First-principles data

We ran r²SCAN+rVV10 on a slab model of the tetragonal ZrO$_{2}$ (101) surface (P42/nmc, free-standing, 8 cation layers) (each surface loses 4 O per 45 Å² cell and gains 2 F per O lost, hkl referred to a 3.6 × 3.6 × 5.2 Å cell) (remark: not checked against measurements; it may have no barrier to the lower form; only metastable) and found that its surface energy σ (mean of both faces, relative to the crystal and free HF and H2O at 0 K) is -0.98 J/m2, its E$_{form}$ referenced to monoclinic P21/c bulk and free molecular HF and H$_{2}$O at 0 K is -112.7 meV per cation, its substitution energy per O replaced with 2 F, relative to the clean slab, with HF as reactant and H$_{2}$O as by-product (negative if exothermic) is -1.732 eV, its ΔE above the lowest-energy configuration found for the same film is 28 meV per cation, its absolute electrostatic potential energy difference between the vacuum regions on either side of the slab is 0.03 eV and its ionization potential change ΔI compared with the bare slab (bulk valence band top to vacuum level, both faces averaged) is 1.68 eV.

We ran LDA on r²SCAN+rVV10 geometries on Pmn21-HfO$_{2}$ (polar orthorhombic) as a freestanding (110) slab 5 cation layers thick (ε$_{∥}$ = -1.5% (biaxial), both faces clean, (hkl) in the 3.4 × 5.1 × 3.8 Å setting) (remark: not checked against measurements) and found that its surface energy σ (mean of both faces, relative to the equally strained crystal) is 1.49 J/m2, its E − E$_{bulk}$(monoclinic P21/c, unstrained) is 522.4 meV per cation, its total energy of the uncleaved crystal at matching strain relative to that of undeformed monoclinic bulk (space group P21/c) is 102.9 meV per cation and its absolute electrostatic potential energy difference between the vacuum regions on either side of the slab is 0.00 eV.

When a free-standing (112) film of 8 cation layers cut from tetragonal (P42/nmc) Hf0.5Zr0.5O2 (indexed on a 3.6 × 3.6 × 5.2 Å cell, Hf and Zr in alternate planes, at +1.5% biaxial strain, bare) is calculated with LDA on r²SCAN+rVV10 geometries (remark: not checked against measurements; it may have no barrier to the lower form; only metastable), the surface energy σ (mean of both faces, relative to the equally strained crystal) is 1.86 J/m2, the E − E$_{bulk}$(monoclinic P21/c, unstrained) is 663.0 meV per cation and the absolute electrostatic potential energy difference between the vacuum regions on either side of the slab is 0.00 eV.